DFT results

Q: What does HSEsol give for carbon diselenide (P4_2/mnm, No. 136) (+0.75% shear strain between [110] and [001]) (remark: doubtful)?
A: The hole mass (harmonic mean over directions) is 0.912 m_e.

Task: estimate the r2SCAN result for Mg5TeSe4 (Immm, No. 71).
Answer: hole mass (harmonic mean over directions) 0.453 m_e

Task: estimate the r2SCAN+D3(BJ) result for Zn6CdSe7 (R3m, No. 160) (+0.75% biaxial strain in the (0001) plane).
Answer: hole mass (harmonic mean over directions) 0.442 m_e, energy relative to the unstrained cell 0.999 meV/atom and mean in-plane stress, positive in tension 0.917 GPa

Task: estimate the LDA result for C6H2B2Cl2Se4 (P-1, No. 2) (-3% biaxial strain in the (001) plane, other dimensions held) (remark: doubtful).
Answer: hole mass (harmonic mean over directions) 2.203 m_e

Q: What does vdW-DF-cx give for TiCs2F2Br4 (C2/m, No. 12)?
A: The hole mass (harmonic mean over directions) is 1.162 m_e.

Q: What does HSE06 give for Cs2ScAgH6 (Fm-3m) (remark: doubtful)?
A: The hole mass (harmonic mean over directions) is 1.271 m_e.

Task: estimate the PBEsol result for TaLaSrBaO6 (Cm, No. 8) (+3% uniaxial strain along [001], other dimensions held) (remark: doubtful).
Answer: hole mass (harmonic mean over directions) 2.985 m_e

Task: estimate the BLYP+D3(BJ) result for C6H6BFO2 (P2_1/c, No. 14) (remark: doubtful).
Answer: hole mass (harmonic mean over directions) 4.378 m_e

Q: What does PBEsol give for Pb6STe5 (C2/m) (+1% biaxial strain in the (010) plane) (remark: doubtful)?
A: The hole mass (harmonic mean over directions) is 0.145 m_e.

Task: estimate the LDA result for C6H4Br2S (P2_1/c, No. 14) (at 1.5 GPa).
Answer: hole mass (harmonic mean over directions) 1.938 m_e

Q: What does r2SCAN give for In2Ga3P5 (Cm) (-1.2% uniaxial strain along [010])?
A: The hole mass (harmonic mean over directions) is 0.222 m_e, the energy relative to the unstrained cell is 1.281 meV/atom and the uniaxial stress, positive in tension is -1.489 GPa.

Task: estimate the PBEsol result for davemaoite (calcium metasilicate) (Pm-3m, No. 221) (at 3 GPa).
Answer: hole mass (harmonic mean over directions) 0.852 m_e

Q: What does LDA give for C4H6 (C2/m, No. 12) (-1.5% biaxial strain in the (001) plane) (remark: doubtful)?
A: The hole mass (harmonic mean over directions) is 1.097 m_e.

Task: estimate the r2SCAN result for magnesium tetraboride (Pnma, No. 62) (+1.2% biaxial strain in the (100) plane).
Answer: hole mass (harmonic mean over directions) 0.284 m_e, energy relative to the unstrained cell 2.825 meV/atom and mean in-plane stress, positive in tension 4.285 GPa

Q: What does SG4 give for Zn3MgSeTe3 (R3m, No. 160) (on the lattice of MgCd3SeTe3)?
A: The hole mass (harmonic mean over directions) is 0.184 m_e.

Task: estimate the SCC-DFTB (tight binding) result for carbon (C2/m, No. 12) (+1% uniaxial strain along [100]).
Answer: hole mass (harmonic mean over directions) 0.720 m_e
As measured, C (diamond, Fd-3m) has a hole mass of 1.1 m_e (single crystal, 1e+16 carriers per cm³, 300 K, type IIb, p-type, optical).

Q: What does r2SCAN+rVV10 give for CsLuCl2Br2 (R3m) (at 1.5 GPa)?
A: The hole mass (harmonic mean over directions) is 1.651 m_e.

Q: What does PBEsol give for silica (Cc, No. 9) (-0.75% biaxial strain in the (001) plane) (remark: doubtful)?
A: The hole mass (harmonic mean over directions) is 2.543 m_e.

Task: estimate the rev-vdW-DF2 result for ScBr2I (C2/m, No. 12) (+1.2% biaxial strain in the (001) plane).
Answer: hole mass (harmonic mean over directions) 0.705 m_e, energy relative to the unstrained cell 1.125 meV/atom and mean in-plane stress, positive in tension 0.523 GPa

Task: estimate the r2SCAN+D3(BJ) result for C9H4BrN3S2 (P2_1/c, No. 14).
Answer: hole mass (harmonic mean over directions) 3.489 m_e

Q: What does rVV10 give for C4HN5 (P21/c)?
A: The hole mass (harmonic mean over directions) is 5.221 m_e.

Q: What does LDA give for 3R-MoSe2 (R3m) (-1% uniaxial strain along [0001])?
A: The hole mass (harmonic mean over directions) is 0.976 m_e.
In the lab, MoSe2 (phase not stated) shows a hole mass of 0.67 m_e (monolayer, spin-resolved, lighter of two spin-split valence bands).

Task: estimate the HSE06+D3(BJ) result for C14N2H6SeO (P1) (remark: doubtful).
Answer: hole mass (harmonic mean over directions) 0.661 m_e

Task: estimate the PBEsol result for magnesium antimonate (P-31m, No. 162) (remark: doubtful).
Answer: hole mass (harmonic mean over directions) 3.045 m_e

Q: What does SG4 give for In2SnI4 (C2/m)?
A: The hole mass (harmonic mean over directions) is 0.589 m_e.

Q: What does M11-L give for VLiSe2 (R3m, No. 160) (+0.75% biaxial strain in the (0001) plane) (remark: doubtful: the gap is so narrow that the bands may be inverted)?
A: The hole mass (harmonic mean over directions) is 1.763 m_e.

Q: What does MGGAC give for C51H33Cl3O4S4 (P1, No. 1) (at 2 GPa)?
A: The hole mass (harmonic mean over directions) is 3.883 m_e.

Q: What does HISS+SOC give for NbNaSe2 (P-6m2, No. 187) (remark: doubtful)?
A: The hole mass (harmonic mean over directions) is 0.389 m_e.

Task: estimate the r2SCAN result for CaSeO3 (P21/c) (+1.5% biaxial strain in the (010) plane) (remark: doubtful).
Answer: hole mass (harmonic mean over directions) 3.665 m_e

Q: What does r2SCAN give for strontium bromide (R-3m, No. 166)?
A: The hole mass (harmonic mean over directions) is 0.974 m_e.

Task: estimate the rMS-RPBEl result for BiTiPbNaO6 (F-43m, No. 216) (remark: doubtful).
Answer: hole mass (harmonic mean over directions) 1.675 m_e

Q: What does LDA (VWN) give for NaBrF6 (R-3m)?
A: The hole mass (harmonic mean over directions) is 1.610 m_e.